Calculated properties

HISS predicts that a Ge vacancy near the SiO2/Si0.5Ge0.5(001) interface (Si0.5Ge0.5 strained to Si) (depth 2.1 Å into Si0.5Ge0.5 measured from interface 1, site with 2 Ge and 2 Si bonding partners, Fermi energy at the Si0.5Ge0.5 VBM, μ_Ge referenced to Ge) (remark: one site in one model; the defect moves or rebonds away from this site; the carrier is trapped on other atoms nearby; its rebonding leaves an atom further out short of a bond; not checked against measurements) has a defect formation energy E_f for q = -1 of 2.67 eV.
RPBE//rev-vdW-DF2 predicts that O adsorbed as a single atom on Rh(111) carrying 2.5 CH3C(NCH3)2 fragments/nm² (1.57 nm² cell, Me-amd: N,N'-dimethylacetamidinate) (remark: the same calculation in rev-vdW-DF2 missed its lab check on clean surfaces) has a formation energy referenced to gas-phase H2O and H2 of 0.62 eV.
r2SCAN+rVV10//rev-vdW-DF2 predicts that Zr(MeCp)(CH3) adsorbed on Al-terminated D023-ZrAl3(110) (remark: the same calculation in rev-vdW-DF2 missed its lab check) has a formation energy w.r.t. Zr(s) + CH4(g) + H2(g) of 4.79 eV.
r2SCAN gives interstitial O near the interface of HfO2/SiO2 on Si(110) (0.9 Å into the amorphous SiO2 from interface 3, the second interface of SiO2 with HfO2, bonded to 1 Hf + 1 O + 1 Si at charge 0, bonded to 1 Hf + 1 Si at charge -2, Fermi level at the VBM of Si, against O2 molecules) (remark: one site in one model; not checked against measurements) a defect formation energy E_f for q = 0 of 1.45 eV.
HSE06 predicts that F_O in a-InGaZnO4 (cooling rate 270 K/ps) (oxygen position formerly bound to gallium (1.80 Å) and indium (2.16, 2.17 Å), electron chemical potential at the CBM, atomic references ½F2 and ½O2) (remark: a learned potential made the glass; not checked against measurements; one site in one model; includes a lasting rearrangement of the glass) has an E^f (q = +1) of -0.78 eV.
HSE06 gives the H interstitial near the SiO2/4H-SiC(11-20) interface (4.3 Å into the amorphous SiO2 from interface 1, bonded to 1 O at charge +1, bonded to 1 Si at charge -1, Fermi level at the VBM of 4H-SiC, against H2 molecules) (remark: one site in one model; not checked against measurements) a defect formation energy E_f for q = -1 of 3.93 eV.
HISS predicts that an N vacancy close to the Si3N4/GaN interface for the two polar orientations of GaN (1.4 Å into the GaN from interface 1, the Ga face, (0001), of GaN against Si3N4, at a site bonded to 4 Ga, Fermi level at the VBM of GaN, against N2 molecules) (remark: one site in one model; a lower state of another sort isn't counted; not checked against measurements) has a defect formation energy E_f for q = -1 of 8.11 eV.
r2SCAN+rVV10//rev-vdW-DF2 predicts that HCOO on the methylcyclopentadienyl-modified Ir(211) slab (initial MeCp surface density 1.6 per nm²) (slab cell with a surface area of 1.82 nm²) (remark: the same calculation in rev-vdW-DF2 missed its lab check on clean surfaces) has a ΔE_f (vs. H2O(g), CH4(g), H2(g)) of 0.45 eV.
DD-PBE0 gives interstitial Cl in amorphous Ga-Zn oxide (Ga:Zn = 2:1) (at a site where it rests at charge -1 as a chloride ion, with Cl bonded to Ga at 2.21 Å, Fermi level at the conduction band minimum, against ½Cl2) (remark: a learned potential made the glass; not checked against measurements; one site in one model) an E^f (q = -1) of -2.45 eV.
RPBE//rev-vdW-DF2 predicts that CH3CH2O on the methylcyclopentadienyl-modified Ru(0001) slab (initial MeCp surface density 1.9 per nm²) (slab cell with a surface area of 1.59 nm²) (remark: the same calculation in rev-vdW-DF2 missed its lab check on clean surfaces) has a ΔE_f (vs. CH4(g), H2O(g), H2(g)) of 2.07 eV.
r2SCAN+rVV10//rev-vdW-DF2 predicts that SiH3SiHSiH3 adsorbed on Ni/Si-terminated NiSi(111) precovered with 1.9 acac per nm² (1.54 nm² cell, acac: acetylacetonate) (remark: the same calculation in rev-vdW-DF2 missed its lab check on clean surfaces) has a formation energy referenced to gas-phase SiH4 and H2 of -1.07 eV.
rev-vdW-DF2 predicts that CH3C(CH2)CH2 adsorbed on Al/Cu-terminated η2-CuAl(001) (axes b < c < a) (remark: this method missed its lab check) has a formation energy referenced to gas-phase CH4 and H2 of 2.34 eV.
HSE06 (relaxed in HSE06) gives a V_O filled by one H in amorphous In-Si-O, In:Si = 5:1 (site mean, E_F set to the CBM, μ values = ½E(O2) and ½E(H2)) (remark: a learned potential made the glass; not checked against measurements; some of its traps are shallow in r2SCAN, and may ionise in a larger cell; at some sites another trap is over 1 eV lower) an E^f (q = -1) of 4.83 eV.
optB88-vdW//rev-vdW-DF2 gives SiH2I on the Si-terminated RhSi(011) surface (MnP type, axes b < a < c) with a precoverage of 8.8 Cl per nm² (slab cell with a surface area of 1.58 nm²) (remark: the same calculation in rev-vdW-DF2 missed its lab check on clean surfaces) a ΔE_f (vs. SiH4(g), HI(g), H2(g)) of -1.81 eV and a shift in adsorption energy vs. the clean surface (positive if weaker) of 0.42 eV.
RPBE//rev-vdW-DF2 predicts that CHCHCHCHCH* on Pt(111) (remark: the same calculation in rev-vdW-DF2 missed its lab check) has a formation energy referenced to gas-phase CH4 and H2 of 6.38 eV.
RPBE//rev-vdW-DF2 predicts that CH2 adsorbed on the Mo(110) surface precovered with 4.5 × 10^14 N(CH3)2/cm² (slab cell with a surface area of 1.12 nm²) (remark: the same calculation in rev-vdW-DF2 missed its lab check on clean surfaces; the layer rearranges into a higher form than its reference, and a lower one may exist) has a formation energy referenced to gas-phase CH4 and H2 of 1.28 eV and a shift in adsorption energy vs. the clean surface (positive if weaker) of 0.57 eV.